First-principles data

ωB97X-D3(BJ) run on post-reaction complex for the gas-phase ligand metathesis AlF3 + AlCl3 → AlClF2 + AlCl2F, 2S+1 = 1 finished: Al-F internuclear distance for the bond formed in going from reactants to products = 1.81 Å, MBO of the Al–F bond that forms in the reaction = 0.62
ωB97X-D3(BJ) run on gaseous AlF2Cl⁻, doublet, anion of: chlorodifluoroaluminium finished: central atom–ligand distance d(Al–F) = 1.702 Å, internuclear separation R(Al–Cl) = 2.213 Å, smallest angle subtended at aluminum by its chlorine and fluorine neighbours = 107 deg, ∠(Cl–Al–F)_max = 108 deg, F–Al–F angle = 109 deg
ωB97X-D3(BJ) run on an intermediate of the gas-phase ligand exchange MoO2F2 + AlCl3 → MoO2ClF + AlCl2F, singlet, with both the old and the new bonds finished: Al-F internuclear distance for the bond formed in going from reactants to products = 1.76 Å, MBO of the Al–F bond that forms in the reaction = 0.67
ωB97X-D3(BJ) run on ligand-transfer intermediate in the gas-phase reaction AlF3 + Al(CH3)3 → Al(CH3)F2 + Al(CH3)2F, singlet, both breaking and forming bonds present finished: Al–F separation for the bond that undergoes scission in the reaction = 1.78 Å, Mayer bond order of the Al–F bond broken in the reaction = 0.64, Al–C separation for the bond that undergoes scission in the reaction = 2.19 Å, Mayer bond order of the Al–C bond broken in the reaction = 0.52, Al-C internuclear distance for the bond formed in going from reactants to products = 2.04 Å, MBO of the Al–C bond that forms in the reaction = 0.73
ωB97X-D3(BJ) run on gaseous AlFBr2, name: dibromofluoroaluminium finished: internuclear separation R(Al–F) = 1.640 Å, central atom–ligand distance d(Al–Br) = 2.215 Å, Br–Al–Br angle = 121 deg, smallest angle subtended at aluminum by its bromine and fluorine neighbours = 119 deg, ∠(Br–Al–F)_max = 120 deg
ωB97X-D3(BJ) run on association complex formed by MoO2F2 and AlCl3 in the gas phase before they exchange ligands to yield MoO2ClF and AlCl2F, 2S+1 = 1 finished: Al-F internuclear distance for the bond formed in going from reactants to products = 4.18 Å, MBO of the Al–F bond that forms in the reaction = 0.00
ωB97X-D3(BJ) run on transition state for the gas-phase ligand-exchange reaction MoF6 + AlH3 → MoHF5 + AlH2F, singlet PES, step 1/2 finished: Al-F internuclear distance for the bond formed in going from reactants to products = 2.02 Å, MBO of the Al–F bond that forms in the reaction = 0.26
ωB97X-D3(BJ) run on the product complex of the gas-phase ligand exchange RuOF4 + Al(CH3)3 → RuO(CH3)F3 + Al(CH3)2F, singlet finished: Al-F internuclear distance for the bond formed in going from reactants to products = 1.78 Å, MBO of the Al–F bond that forms in the reaction = 0.63
ωB97X-D3(BJ) run on post-reaction complex for the gas-phase ligand metathesis RhF6 + AlH3 → RhHF5 + AlH2F, 2S + 1 = 4 finished: Al-F internuclear distance for the bond formed in going from reactants to products = 1.65 Å, MBO of the Al–F bond that forms in the reaction = 1.11
B3LYP-D4/C-PCM run on first transition state in the aqueous cleavage of the Al-F bond of AlF2(H2O)3-F by F⁻, 3 further explicit waters, etchant at 1 mol/L, a path on which the metal first binds the new group; at this point: Al-F forms finished: distance between the central Al and the leaving F = 1.734 Å, abs(ν_imag) = 98 cm^-1, length of the forming Al–F bond = 2.762 Å, attack angle relative to the bond to the leaving group = 178 deg
ωB97X-D3(BJ) run on ligand-transfer intermediate in the gas-phase reaction NbF5 + AlI3 → NbF4I + AlFI2, singlet, both breaking and forming bonds present finished: Al-F internuclear distance for the bond formed in going from reactants to products = 1.79 Å, MBO of the Al–F bond that forms in the reaction = 0.63
ωB97X-D3(BJ) run on transition state for the gas-phase ligand-exchange reaction GaF3 + AlH3 → GaHF2 + AlH2F, singlet PES, step 2/2 finished: Al-F internuclear distance for the bond formed in going from reactants to products = 1.70 Å, MBO of the Al–F bond that forms in the reaction = 0.87
ωB97X-D3(BJ) run on ligand-transfer intermediate in the gas-phase reaction AlF3 + AlH3 → AlHF2 + AlH2F, singlet, both breaking and forming bonds present finished: Al-F internuclear distance for the bond formed in going from reactants to products = 1.85 Å, MBO of the Al–F bond that forms in the reaction = 0.54
ωB97X-D3(BJ) run on pre-reaction complex of the gas-phase protolysis AlF3 + (CH3)2NNH2 → Al(CH3N(CH3)NH)F2 + HF, 2S+1 = 1 finished: Al–F separation for the bond that undergoes scission in the reaction = 1.67 Å, Mayer bond order of the Al–F bond broken in the reaction = 1.03, H–N separation for the bond that undergoes scission in the reaction = 1.02 Å, Mayer bond order of the H–N bond broken in the reaction = 0.97, Al-N internuclear distance for the bond formed in going from reactants to products = 1.97 Å, MBO of the Al–N bond that forms in the reaction = 0.66
PBE0-D3(BJ) run on gaseous AlF3(SMe2) finished: d_Al-F (central atom-ligand bond) = 1.662 Å, d_Al-S (central atom-ligand bond) = 2.385 Å, IAO atomic charge at the Al center = 1.54 e, QTAIM atomic charge q(Al) at the central atom = 2.55 e
ωB97X-D3(BJ) run on association complex formed by MoOF4 and AlCl3 in the gas phase before they exchange ligands to yield MoOClF3 and AlCl2F, 2S+1 = 1 finished: Al-F internuclear distance for the bond formed in going from reactants to products = 1.90 Å, MBO of the Al–F bond that forms in the reaction = 0.41
ωB97X-D3(BJ) run on gas-phase ligand-exchange reaction RhF6 + AlH(CH3)2 → RhHF5 + Al(CH3)2F finished: new Al–F bond length in the second product = 1.67 Å, Mayer bond index for the Al-F bond formed in the second product = 1.06, charge on the aluminum centre in the second product by Hirshfeld partitioning = 0.65 e
ωB97X-D3(BJ) run on the reactant complex of the gas-phase ligand exchange MoO2F2 + AlH(CH3)2 → MoH(O)2F + Al(CH3)2F, singlet finished: Al-F internuclear distance for the bond formed in going from reactants to products = 3.81 Å, MBO of the Al–F bond that forms in the reaction = 0.00
ωB97X-D3(BJ) run on gas-phase ligand-exchange reaction AlF3 + Zn(C2H5)2 → Al(C2H5)F2 + Zn(C2H5)F finished: first reactant's reacting Al–F bond length = 1.64 Å, Mayer bond order of the reacting Al-F bond in the first reactant = 1.15, q_Hirshfeld(Al) in the first reactant = 0.86 e, separation between the Zn and C atoms of the second reactant's reacting bond = 1.96 Å, Zn–C Mayer bond order in the second reactant (reacting bond) = 0.97, q_Hirshfeld(Zn) in reactant 2 = 0.48 e
PBE0-D3(BJ) run on gaseous AlF3 finished: d_Al-F (central atom-ligand bond) = 1.629 Å, IAO atomic charge at the Al center = 1.81 e, QTAIM atomic charge q(Al) at the central atom = 2.57 e
ωB97X-D3(BJ) run on AlF3 + SiHCl3 → Al(SiCl3)F2 + HF (silylation, gas phase) finished: first reactant's reacting Al–F bond length = 1.64 Å, Mayer bond order of the reacting Al-F bond in the first reactant = 1.15, q_Hirshfeld(Al) in the first reactant = 0.86 e, separation between the H and Si atoms of the second reactant's reacting bond = 1.47 Å, H–Si Mayer bond order in the second reactant (reacting bond) = 0.94
ωB97X-D3(BJ) run on ligand-transfer intermediate in the gas-phase reaction TiF4 + Al(CH3)2Cl → TiClF3 + Al(CH3)2F, singlet, both breaking and forming bonds present finished: Al-F internuclear distance for the bond formed in going from reactants to products = 1.80 Å, MBO of the Al–F bond that forms in the reaction = 0.59
ωB97X-D3(BJ) run on AlF3 + SiH4 → Al(SiH3)F2 + HF (silylation, gas phase) finished: first reactant's reacting Al–F bond length = 1.64 Å, Mayer bond order of the reacting Al-F bond in the first reactant = 1.15, q_Hirshfeld(Al) in the first reactant = 0.86 e, separation between the H and Si atoms of the second reactant's reacting bond = 1.48 Å, H–Si Mayer bond order in the second reactant (reacting bond) = 0.96
ωB97X-D3(BJ) run on the product complex of the gas-phase ligand exchange WF6 + Al(CH3)3 → W(CH3)F5 + Al(CH3)2F, singlet finished: Al-F internuclear distance for the bond formed in going from reactants to products = 1.83 Å, MBO of the Al–F bond that forms in the reaction = 0.57
ωB97X-D3(BJ) run on association complex formed by RhF6 and Al(CH3)2Cl in the gas phase before they exchange ligands to yield RhClF5 and Al(CH3)2F, 2S + 1 = 4 finished: Al-F internuclear distance for the bond formed in going from reactants to products = 1.85 Å, MBO of the Al–F bond that forms in the reaction = 0.54
ωB97X-D3(BJ) run on transition state for the gas-phase ligand-exchange reaction WOF4 + Al(CH3)3 → WO(CH3)F3 + Al(CH3)2F, singlet PES, step 2/2 finished: Al-F internuclear distance for the bond formed in going from reactants to products = 1.71 Å, MBO of the Al–F bond that forms in the reaction = 0.82
ωB97X-D3(BJ) run on association complex formed by WF6 and AlI3 in the gas phase before they exchange ligands to yield WF5I and AlFI2, 2S+1 = 1 finished: Al-F internuclear distance for the bond formed in going from reactants to products = 2.00 Å, MBO of the Al–F bond that forms in the reaction = 0.33
ωB97X-D3(BJ) run on transition state for the gas-phase ligand-exchange reaction SiF4 + AlH(CH3)2 → SiHF3 + Al(CH3)2F, singlet PES, step 2/2 finished: Al-F internuclear distance for the bond formed in going from reactants to products = 1.85 Å, MBO of the Al–F bond that forms in the reaction = 0.53
ωB97X-D3(BJ) run on the transition state of the gas-phase ligand exchange AlF3 + SiH2Cl2 → AlClF2 + SiH2ClF, singlet path finished: r_Al–F (breaking bond) = 1.79 Å, Mayer bond order of the breaking Al–F bond = 0.62, r_Si–Cl (breaking bond) = 2.45 Å, Mayer bond order of the breaking Si–Cl bond = 0.55, length of the forming Al–Cl bond = 2.19 Å, BO_Mayer(Al–Cl) of the forming bond = 0.80
ωB97X-D3(BJ) run on ligand-transfer intermediate in the gas-phase reaction MoO2F2 + Al(CH3)2Cl → MoO2ClF + Al(CH3)2F, singlet, both breaking and forming bonds present finished: Al-F internuclear distance for the bond formed in going from reactants to products = 1.80 Å, MBO of the Al–F bond that forms in the reaction = 0.58
ωB97X-D3(BJ) run on post-reaction complex for the gas-phase ligand metathesis SiF4 + Al(C2H5)3 → SiF3CH2CH3 + Al(C2H5)2F, 2S+1 = 1 finished: Al-F internuclear distance for the bond formed in going from reactants to products = 1.69 Å, MBO of the Al–F bond that forms in the reaction = 0.93
ωB97X-D3(BJ) run on transition state of the gas-phase ligand exchange MoF6 + Al(N(CH3)2)3 → Mo(N(CH3)2)F5 + Al(N(CH3)2)2F, singlet PES, step 1/2 finished: Al-F internuclear distance for the bond formed in going from reactants to products = 2.20 Å, MBO of the Al–F bond that forms in the reaction = 0.17